| Crystal | Space group | System | Functional | Remark | Result |
|---|---|---|---|---|---|
| Ag2Pd5As | I4/mmm, No. 139 | -2.25% (110) biaxial strain | r2SCAN | - | ε⊥ (normal to the (110) plane) 4.253 % |
| Ga5NAs3Bi | R3m, No. 160 | - | BEEF-vdW | - | E_form -0.05 eV/atom |
| Mg2C3 | Pnnm, No. 58 | +2% (001) biaxial strain | r2SCAN | doubtful | hole eff. mass (directional harmonic avg.) 1.218 m₀ |
| GaRh2Mn | Fm-3m, No. 225 | - | LDA+SOC | - | density of states within about 0.2 eV of the Fermi energy 0.620 states/eV per atom; highest spin magnetic moment among all atomic sites 3.284 μB; maximum magnitude of the site-projected orbital moment 0.038 μB |